Q: What does PBE+D3 give for a (001)-oriented film of NaTl (about 8 Å thick, with Ag for the outermost Na)?
A: The workfunction is 3.80 eV.

Task: estimate the PBEsol result for a (100)-oriented film of HfSi (about 14 Å thick, with Zr for the outermost Hf).
Answer: workfunction 2.68 eV

Task: estimate the r2SCAN result for the delta′-Ti2N(001) surface (8.8 Å film).
Answer: workfunction 3.61 eV

Q: What does PBE give for the OsPtO4(010) surface [Cmmm] (6.4 Å film)?
A: The workfunction is 6.60 eV.